[LAK on r2SCAN geometries] amorphous InGaZnO4 with a low mass density of 5.53 g cm⁻³, O atom (bonded to 2 Ga and 1 Zn at 1.83 to 2.01 Å), pristine, quenched model 1 (remark: such values missed their lab check; a learned potential made the glass): ¹⁷O QCC (C_Q) = 4.92 MHz
[HSE06 on r2SCAN geometries] amorphous In-Ga-Zn oxide (In:Ga:Zn = 3:1:1), O atom (bonded to 1 In, 1 Ga and 1 Zn; 2.85 Å from the defect) at an O vacancy holding two H (charge +2; as one H on metal and a hydroxyl; the missing O was bonded to 1 In and 3 Zn; nearest metals In at 2.0 Å, Zn at 2.1 Å, Zn at 2.3 Å, Zn at 2.8 Å and Zn at 3.1 Å) (remark: such values missed their lab check; a learned potential made the glass): ¹⁷O QCC (C_Q) = 4.35 MHz
[r2SCAN+rVV10] rutile TiO2, (001) film strained 50% of the way to the lattice of MoO2, space group I-4 (remark: not checked against measurements): elastic strain energy relative to the stress-free state = 52.6 meV per formula unit, average in-plane normal stress (positive in tension) = 8.3 GPa, biaxial strain (positive = tensile) = 2.88 %
[harmonic transition-state theory on optB88-vdW//rev-vdW-DF2] reaction Ni(Cp)* → Ni* + (Cp)* on Ni-terminated δ-Ni2Si(100) (axes b < a < c) (remark: the same calculation in rev-vdW-DF2 missed its lab check on barriers; the saddle has no imaginary mode on a rigid slab): log10 of the rate constant of the forward reaction in s⁻¹ at 200 °C = 6.8, log10 of the rate constant of the forward reaction in s⁻¹ at 300 °C = 7.9, log10 of the rate constant of the forward reaction in s⁻¹ at 400 °C = 8.7, log₁₀(k_−1/s⁻¹), reverse step, per site with θ = 1 for each reacting adsorbate, T = 300 °C = 10.1